Q: What does r²SCAN give for Al₂InPt₉ [P4/mmm]?
A: The G is 82.8 GPa, the Young modulus is 222 GPa, the negative ratio of transverse to axial strain is 0.34, the ρ is 17.5 g/cm3, the bulk modulus under hydrostatic loading is 236 GPa and the universal anisotropy is 0.32.

Task: estimate the r²SCAN result for Ba₂Ga₃Pt [Pmm2].
Answer: G 21.1 GPa, Young modulus 55.2 GPa, negative ratio of transverse to axial strain 0.31, ρ 6.79 g/cm3, bulk modulus under hydrostatic loading 47.3 GPa and universal anisotropy 0.23

Task: estimate the r²SCAN+rVV10 result for P₂Se [Cm].
Answer: G 11.3 GPa, Young modulus 28.8 GPa, negative ratio of transverse to axial strain 0.27, ρ 3.12 g/cm3, bulk modulus under hydrostatic loading 14.3 GPa and universal anisotropy 7.4

Q: What does r²SCAN give for AgAlO₂ (silver aluminium oxide) [P6₃/mmc]?
A: The G is 63.5 GPa, the Young modulus is 170 GPa, the negative ratio of transverse to axial strain is 0.34, the ρ is 6.29 g/cm3, the bulk modulus under hydrostatic loading is 172 GPa and the universal anisotropy is 7.6.

Task: estimate the r²SCAN+rVV10 result for AlGaMgSe₄ [I-4].
Answer: G 21.3 GPa, Young modulus 54.2 GPa, negative ratio of transverse to axial strain 0.27, ρ 4.12 g/cm3, bulk modulus under hydrostatic loading 39.9 GPa and universal anisotropy 1.3

Task: estimate the r²SCAN result for MgCu5Ga7 [Imm2].
Answer: G 41.3 GPa, Young modulus 109 GPa, negative ratio of transverse to axial strain 0.32, ρ 7.29 g/cm3, bulk modulus under hydrostatic loading 101 GPa and universal anisotropy 0.02

Task: estimate the r²SCAN result for Ga₂N₂Ti₃V [P3m1].
Answer: G 123 GPa, Young modulus 297 GPa, negative ratio of transverse to axial strain 0.21, ρ 5.97 g/cm3, bulk modulus under hydrostatic loading 170 GPa and universal anisotropy 0.04

Task: estimate the r²SCAN result for AlLaPtSi₂ [I4mm].
Answer: G 55.3 GPa, Young modulus 143 GPa, negative ratio of transverse to axial strain 0.29, ρ 7.27 g/cm3, bulk modulus under hydrostatic loading 114 GPa and universal anisotropy 0.21

Task: estimate the r²SCAN result for Tb(SO₄)F·H₂O [P2₁/c].
Answer: G 36.1 GPa, Young modulus 91.0 GPa, negative ratio of transverse to axial strain 0.26, ρ 4.61 g/cm3, bulk modulus under hydrostatic loading 62.7 GPa and universal anisotropy 0.72

Task: estimate the r²SCAN result for CrMoW₆ [Cmmm].
Answer: G 150 GPa, Young modulus 386 GPa, negative ratio of transverse to axial strain 0.28, ρ 16.9 g/cm3, bulk modulus under hydrostatic loading 299 GPa and universal anisotropy 0.05

When Al2Ho3 (phase not stated) is measured, the density is 7.232 g/cm³ (X-ray density).
Task: estimate the r²SCAN result for Al₂Ho₃ [P4₂/mnm].
Answer: G 41.6 GPa, Young modulus 103 GPa, negative ratio of transverse to axial strain 0.23, ρ 7.23 g/cm3, bulk modulus under hydrostatic loading 64.5 GPa and universal anisotropy 0.17

Q: What does r²SCAN give for HfMgPd [P4/nmm]?
A: The G is 46.2 GPa, the Young modulus is 119 GPa, the negative ratio of transverse to axial strain is 0.28, the ρ is 9.29 g/cm3, the bulk modulus under hydrostatic loading is 88.8 GPa and the universal anisotropy is 0.70.

Q: What does r²SCAN give for VMnIr6 [P-6m2]?
A: The G is 164 GPa, the Young modulus is 418 GPa, the negative ratio of transverse to axial strain is 0.28, the ρ is 18.9 g/cm3, the bulk modulus under hydrostatic loading is 315 GPa and the universal anisotropy is 0.26.

Q: What does r²SCAN+U give for CaClFeO₂ [C2/m]?
A: The G is 29.1 GPa, the Young modulus is 77.1 GPa, the negative ratio of transverse to axial strain is 0.32, the ρ is 3.33 g/cm3, the bulk modulus under hydrostatic loading is 69.3 GPa and the universal anisotropy is 1.0.

Q: What does r²SCAN+U give for BaMnMoO₆ [P312]?
A: The G is 41.2 GPa, the Young modulus is 109 GPa, the negative ratio of transverse to axial strain is 0.32, the ρ is 4.93 g/cm3, the bulk modulus under hydrostatic loading is 93.7 GPa and the universal anisotropy is 1.5.

Q: What does r²SCAN give for NiP₅Ti₂ [Pnma]?
A: The G is 102 GPa, the Young modulus is 247 GPa, the negative ratio of transverse to axial strain is 0.21, the ρ is 4.48 g/cm3, the bulk modulus under hydrostatic loading is 144 GPa and the universal anisotropy is 0.07.

Task: estimate the r²SCAN result for Ga₂Pd₂YZn [P-3m1].
Answer: G 26.9 GPa, Young modulus 74.3 GPa, negative ratio of transverse to axial strain 0.38, ρ 7.97 g/cm3, bulk modulus under hydrostatic loading 102 GPa and universal anisotropy 11

Task: estimate the r²SCAN result for Sc3Cu2Zn4 [C2/m].
Answer: G 48.5 GPa, Young modulus 124 GPa, negative ratio of transverse to axial strain 0.28, ρ 5.87 g/cm3, bulk modulus under hydrostatic loading 89.4 GPa and universal anisotropy 0.42

Task: estimate the r²SCAN result for YAl3Ge3 [R-3].
Answer: G 43.8 GPa, Young modulus 108 GPa, negative ratio of transverse to axial strain 0.23, ρ 4.20 g/cm3, bulk modulus under hydrostatic loading 66.0 GPa and universal anisotropy 0.24

Task: estimate the r²SCAN result for YCuF6 [R-3].
Answer: G 25.1 GPa, Young modulus 53.9 GPa, negative ratio of transverse to axial strain 0.07, ρ 4.02 g/cm3, bulk modulus under hydrostatic loading 16.6 GPa and universal anisotropy 5.2

Q: What does r²SCAN give for Y4RuGa12 [Im-3m]?
A: The G is 49.8 GPa, the Young modulus is 126 GPa, the negative ratio of transverse to axial strain is 0.26, the ρ is 6.83 g/cm3, the bulk modulus under hydrostatic loading is 89.0 GPa and the universal anisotropy is 0.01.

Q: What does r²SCAN give for Cu₂NiPt₃ [P4/mmm]?
A: The G is 75.4 GPa, the Young modulus is 203 GPa, the negative ratio of transverse to axial strain is 0.35, the ρ is 16 g/cm3, the bulk modulus under hydrostatic loading is 218 GPa and the universal anisotropy is 0.81.

Task: estimate the r²SCAN+rVV10 result for C₃₂H₃₆FeN₄ [P-1].
Answer: G 4.9 GPa, Young modulus 13.2 GPa, negative ratio of transverse to axial strain 0.34, ρ 1.46 g/cm3, bulk modulus under hydrostatic loading 12.7 GPa and universal anisotropy 3.5

Task: estimate the r²SCAN result for Mg₂Pd₉Ta [P4/mmm].
Answer: G 61.9 GPa, Young modulus 165 GPa, negative ratio of transverse to axial strain 0.33, ρ 10.8 g/cm3, bulk modulus under hydrostatic loading 160 GPa and universal anisotropy 1.2